Computed values

crystal	space group	system	functional	remark	result
H_i near the SiO$_{2}$/4H-SiC(1$\bar{1}$00) interface	-	5.6 Å into the 4H-SiC from interface 2, bonded to 1 C at charge +1, bonded to 4 Si at charge -1	DFT (r2SCAN)	one site in one model; the same calculation in HSE06 missed its lab check	E$_{t}$ − E$_{v}$ (+1/-1), 4H-SiC 1.35 eV
ordered Hf$_{0.5}$Zr$_{0.5}$O$_{2}$	Pc	pair made of a Mg-on-Hf substitution and a C-on-O substitution (MgHf–CO), ordered alloy, lowest-energy configuration for each charge state	hybrid DFT (HSE06)	not checked against measurements	(2+/−) level relative to the valence band maximum 3.66 eV; pressure coefficient of the (+2/-1) charge transition level with respect to the valence band edge 3 meV/GPa; pressure dependence of the (+2/-1) level depth below E$_{C}$, d(E$_{C}$ − E$_{T}$)/dP 8 meV/GPa
extra O atom at an interstitial site near the amorphous Al$_{2}$O$_{3}$/amorphous InGa$_{3}$Zn$_{2}$O$_{8}$ interface	-	6.9 Å from interface 2 in a-InGa$_{3}$Zn$_{2}$O$_{8}$, bonded to 2 O for q = +2 and to 1 Ga + 2 In for q = -2	DFT (r2SCAN)	one site in one model; the same calculation in HSE06 missed its lab check	E(+2/+1) − E$_{V}$, with E$_{V}$ of amorphous InGa$_{3}$Zn$_{2}$O$_{8}$ 0.22 eV; E(+1/0) − E$_{V}$, with E$_{V}$ of amorphous InGa$_{3}$Zn$_{2}$O$_{8}$ 0.72 eV
Si–Si bond cleavage in the SiGe cluster model Si(OH)$_{3}$-Si(GeH$_{3}$)$_{3}$ by OH⁻ in aqueous solution	-	extra explicit waters: 3, etchant: 1 M, mechanism: associative	LC-ωPBE-D3(BJ)/SMD//B3LYP-D4	this method missed its lab check; in ωB97M-V/SMD it lies below a neighboring minimum, so is no barrier from that side	free energy of the Si–Si cleavage transition state TS2 at 25 °C relative to the reactants at infinite separation 24.1 kJ mol⁻¹
amorphous phase of In-Ga-Zn-O with 1:4:1 cation stoichiometry	-	O atom (bonded to 3 Ga at 1.84 to 1.96 Å), sample 5, generated by quenching, no defect introduced	LAK on r2SCAN geometries	such values missed their lab check; a learned potential made the glass	NQCC C_Q for ¹⁷O 4.48 MHz
Ta4N3	I4/mmm	Sb on N's site, vacancy-ordered rock-salt structure, the lowest of the inequivalent sites	optB86b-vdW on r2SCAN geometries	not checked against measurements	dissolution energy of Sb with bulk Sb and N$_{2}$ as reference states 9.89 eV
clean α-Al$_{2}$O$_{3}$(0001) slab	-	Al atom (bonded to 3 N, and to 3 O of the surface) of intact adsorbed Al(NMe2)3, 0.73 nm⁻² coverage	PBEsol ΔSCF on r2SCAN+rVV10 geometries	its lab check passed, but had no case like this; partly dissociated, with a bond stretched by over 18%; its calibration, in a metal, may not carry over	E$_{B}$(Al 2p3/2) (adsorbate-free surface E$_{vac}$ = 0, calibrated to one experimental line) 79.55 eV
extra H atom at an interstitial site near the amorphous La$_{2}$O$_{3}$/amorphous SiO$_{2}$ interface	-	at a depth of 4.0 Å in amorphous La$_{2}$O$_{3}$ from interface 1, bonded to 1 La + 1 O for q = +1 and to 3 La for q = -1	TASK	one site in one model; shallow levels aren't counted; includes a wider rearrangement of the stack	preferred charge state for a Fermi level at the valence band top of amorphous La$_{2}$O$_{3}$ 1 e; charge state of lowest formation energy at the conduction band minimum of amorphous La$_{2}$O$_{3}$ -1 e
the reaction Cu(hfac)(vtms)* → Cu(hfac)* + vtms* on Al-terminated θ-CuAl2(001) precovered with 1.6 CH3CH(CH2)CH3 per nm²	-	1.83 nm² cell, hfac: hexafluoroacetylacetonate, vtms: vinyltrimethylsilane, SiC5H12	rev-vdW-DF2	this method missed its lab check on clean surfaces' barriers; the layer has a lower arrangement that the search missed; the barrier may be too high, as the path starts above the reactants' lowest state; the saddle has no imaginary mode on a rigid slab; the layer rearranges into a lower form than its reference	energy barrier for the surface reaction from the adsorbed initial state 1.00 eV; E$_{a}$,app (from the gas-phase reactant) -2.61 eV
low quartz (SiO$_{2}$)	-	F interstitial (F$_{\mathrm{i}}$), spin magnetic moments of 0 and 1 μB in charge states +1 and 0, respectively, metastable in charge state +1	HISS + one-dimensional multiphonon theory with HSE06 coupling	the same atoms are lower as another defect; one vibration describes it poorly; from an extrapolated curve; other routes probably dominate; such values missed their lab check badly, and real capture can be far faster	σ$_{n}$(T = 300 K) for direct multiphonon capture of an electron at a defect of charge +1 1.4e-15 cm²
H diffusion along the coincidence interface of Ru(0001) with Ta-terminated WC-type TaN(0001)	-	periodic interface cell with 16:13 surface cells, 13.9° between the lattices, TaN strain 2.2% × 2.2%	DFT (r2SCAN)	this method missed its lab check; an idealized interface	substitutional H energy relative to the most stable H site there 1.43 eV; energy of the H interstitial relative to the lowest-energy H configuration there 0.00 eV
Ni	Fm-3m	free-standing 0.52 nm thick (100) film, 3 atomic layers, 300 K, current along [001]	r2SCAN on rescaled PBEsol geometries	not checked against measurements	width-normalized ballistic conductance at ΔE$_{F}$ = -0.2 eV 12.5 G₀/nm; width-normalized ballistic conductance at ΔE$_{F}$ = -0.1 eV 12.0 G₀/nm; width-normalized ballistic conductance at ΔE$_{F}$ = +0.1 eV 11.3 G₀/nm; width-normalized ballistic conductance at ΔE$_{F}$ = +0.2 eV 11.0 G₀/nm
baddeleyite-type HfO$_{2}$	-	pair made of an O vacancy and an Al-on-Hf substitution (VO–AlHf), O sublattice position coordinated by 4 Hf atoms, mean separation 2.20 Å, total spin magnetization 1 μB (charge state 0), 0 μB (charge state -1), metastable state of the 0 defect	DD-r2SCAN	such values missed their lab check	vertical transition energy for radiative electron capture, initial charge state 0 0.90 eV; vertical photoionization energy for electron emission from charge state -1 2.94 eV
the reaction CH2CHCH* + O* → CH2CHC* + OH* on Pt(111)	-	-	harmonic transition-state theory on r2SCAN+rVV10//rev-vdW-DF2	the same calculation in rev-vdW-DF2 missed its lab check on barriers	log10 k$_{fwd}$ (s⁻¹ per site, unit coverages) at 200 °C -0.6; log10 k$_{fwd}$ (s⁻¹ per site, unit coverages) at 300 °C 1.9; log10 k$_{fwd}$ (s⁻¹ per site, unit coverages) at 400 °C 3.6; log10 of the backward rate constant in site⁻¹ s⁻¹ at 300 °C and unit coverages 0.5
Pd at the coincidence interface of Cu(111) with two sheets of graphene	-	one solute atom per 0.66 nm², matched at 12:13 surface cells, rotated by 16.1°, graphene strained by -1.5% and -1.5%	RPBE+D4	not checked against measurements; an idealized interface, with no sites tried inside the graphene	minimum segregation energy over all sites, relative to a substitutional site in bulk Cu (negative if bound) -0.38 eV
P(CH$_{3}$)$_{3}$* on Al/Cu-terminated η2-CuAl(001), Miller indices in the b < c < a setting	-	-	detailed balance with unit sticking on rev-vdW-DF2	this method missed its lab check on binding energies	log10 of the desorption rate constant in s⁻¹ at 200 °C 2.6; log10 of the desorption rate constant in s⁻¹ at 300 °C 4.9; log10 of the desorption rate constant in s⁻¹ at 400 °C 6.6
amorphous phase of In-Ga-Zn-O with 5:1:6 cation stoichiometry	-	Zn atom (bonded to 4 O; 2.07 Å from the defect) at an O vacancy (charge 0; the missing O was bonded to 4 Zn; nearest metals Zn at 1.6 Å, Zn at 1.6 Å, Zn at 1.7 Å, Zn at 2.1 Å and Ga at 3.5 Å)	DFT (r2SCAN)	not checked against measurements; a learned potential made the glass; with the core hole its sign may differ	initial-state contribution to the Zn 1s binding energy shift from the average over Zn atoms in the defect-free film 0.18 eV; ΔE$_{B}$(Zn 1s, initial state) with respect to the same site in the defect-free cell 0.48 eV
W diffusion along the coincident-site Ru(0001)/TiN(111) heterointerface (Ti-terminated TiN)	-	periodic interface cell with 16:13 surface cells, 13.9° between the lattices, TiN strain 0.3% × 0.3%	DFT (PBEsol)	the same calculation in r2SCAN missed its lab check; an idealized interface	E$_{m}$ of the W–vacancy complex on Ru sites, ∥ [2$\bar{1}$$\bar{1}$0] 2.79 eV; E$_{m}$ of the W–vacancy complex on Ru sites, ∥ [01$\bar{1}$0] 2.79 eV
cubic Y$_{2}$O$_{3}$	Ia$\bar{3}$	pair made of the H interstitial and the H interstitial (H$_{\mathrm{i}}$–H$_{\mathrm{i}}$), charge -1, spin 1/2, about C3 symmetry, nucleus: O with 4 Y at 2.25 to 2.31 Å and 1 H at 2.53 Å, 2.53 Å from the atom with the most spin, mean of 3 alike	r2SCAN on HSE06 geometries	this charge is never the stable one; in a test radical the isotropic part was over 25% off the all-electron value	a$_{iso}$(¹⁷O) -14.1 MHz; ¹⁷O anisotropic HFCC A$_{aniso}$ (A∥ = A$_{iso}$ + 2A_aniso) -8.14 MHz
bare zinc-blende ZnS(110)	-	C atom (bonded to 3 H and C) of intact adsorbed acetic acid, 0.82 nm⁻² coverage	PBEsol ΔSCF on r2SCAN+rVV10 geometries	not checked against measurements	C 1s BE shift (reference: C attached to C and 3 H in AcOH vapor) -0.50 eV
monoclinic ZrO$_{2}$	P2$_{1}$/c	pair made of interstitial O and a Si-on-Zr substitution (O$_{\mathrm{i}}$–Si$_{\mathrm{Zr}}$), charge +1, spin 1/2, about C1 symmetry, nucleus: Zr with 8 O at 2.04 to 2.71 Å, 2.71 Å from the atom with the most spin	DD-PBE0 on HSE06 geometries	the isotropic part is numerically unsure by about 3 MHz; the isotropic part lacks core polarization	⁹¹Zr Fermi contact term A$_{iso}$ 2.57 MHz
diamond-cubic Ge	-	In-vacancy complex (VGe–InGe), spin magnetic moments of 0 and 1 μB in charge states -1 and -2, respectively	DD-r2SCAN	it has rearranged away from the named sites; the spin is unsure; depends on the cell's size; such values missed their lab check	Franck–Condon shift d$_{FC}$ in charge state -1, from the geometry of charge state -2 0.01 eV; Huang–Rhys factor in charge state -1, starting from the geometry of charge state -2 0.80; ħω_eff, charge state q = -1, along the -1/-2 configuration coordinate 18 meV; Franck–Condon shift d$_{FC}$ in charge state -2, from the geometry of charge state -1 0.02 eV; Huang–Rhys factor in charge state -2, starting from the geometry of charge state -1 0.86; ħω_eff, charge state q = -2, along the -1/-2 configuration coordinate 18 meV
corundum-type Ga$_{2}$O$_{3}$	-	Ni-on-Ga substitution (NiGa), orientation-averaged, defect charge -1, spin moment 2 μ$_{B}$, concentration 1·10²⁰ cm⁻³, neglecting scattering by free electrons and holes	r2SCAN + T-matrix and Boltzmann transport	this method missed its lab check on dopants that give free carriers; the defect's scattering is probably a little low; leaves out scattering by the defect's spin or reorientation	lattice thermal conductivity at room temperature with defect scattering from force-constant changes only 16.1 W/(m·K)
TiC	Fm-3m	F migration by the interstitial mechanism, at rest F takes a site of C and pushes that atom out, at the highest saddle for diffusion in three dimensions, F next to 1 C and 3 Ti, host C displaced off the lattice sites	DFT (r2SCAN)	-	shortest F-C interatomic distance 1.72 Å; shortest F-Ti interatomic distance 2.01 Å; d(F–V_C) with the vacancy at the nearest ideal C site 0.84 Å